Calculated properties

r²SCAN run on MgCo7Si16 (Fm-3m, No. 225), dilute Mg solute finished: impurity solution enthalpy = 1.34 eV, E_sol(dopant) at the solubility limit = 1.52 eV, change in supercell volume induced by a single dopant atom = 6.6 Å3, solute-vacancy binding energy = 0.64 eV
r2SCAN+rVV10 run on AgZn2InS4 (I-42m) finished: crystal density = 4.62 g/cm3, decomposition energy ΔEd (compound minus competing phases) = 17 meV per atom, atomization energy per atom = 3.43 eV/atom